r²SCAN+rVV10 gives Pnma BaH2(001) on P-3m1 La2O3(0001) a W_sep of 0.94 J/m^2, a minimum interfacial distance of 2.56 Å and an interface dipole of -1.09 eV.
r²SCAN+rVV10 gives a cubic LaPt2 (110)/pyrochlore lanthanum zirconate (110) junction (remark: this method failed a lab check: work of separation) a W_sep of 1.07 J/m^2.